crystal  symmetry  case  method  remark  result
CoCN2  P63/mmc, No. 194  -  EV93  -  N(E) within ~0.2 eV of EF 0.351 states/eV per atom
AlB2-type NbB2  P6/mmm, No. 191  -  TM  -  N(E) within ~0.2 eV of EF 0.340 states/eV per atom; mean Fermi velocity ⟨vF⟩ 8.261 10⁵ m/s
Cu4AuHf  F-43m, No. 216  -  HSE12  -  N(E) within ~0.2 eV of EF 0.335 states/eV per atom
Co2VTa3  Fmm2, No. 42  +1.5% [001] uniaxial strain  r2SCAN meta-GGA  -  N(E) within ~0.2 eV of EF 0.891 states/eV per atom; strain energy per atom 1.783 meV/atom; applied uniaxial stress (σ > 0 for tension) 2.565 GPa
Pt5W  P4/mmm, No. 123  pressurized to 16 GPa  OFR2  -  N(E) within ~0.2 eV of EF 1.101 states/eV per atom
CoAg7  Fm-3m  -  HSE06 hybrid DFT  not the ground state  N(E) within ~0.2 eV of EF 0.264 states/eV per atom; spin polarisation of the electronic states near the Fermi level 0.39 %; largest local spin magnetic moment μ_spin 2.100 Bohr magnetons
TaS  I41md  -  M11-L  -  N(E) within ~0.2 eV of EF 0.501 states/eV per atom; mean Fermi velocity ⟨vF⟩ 4.865 10⁵ m/s
L12 Pd3Ti  -  -1.2% [111] uniaxial strain  r2SCAN meta-GGA  -  N(E) within ~0.2 eV of EF 0.493 states/eV per atom; mean Fermi velocity ⟨vF⟩ 2.294 10⁵ m/s; strain energy per atom 2.097 meV/atom; applied uniaxial stress (σ > 0 for tension) -3.693 GPa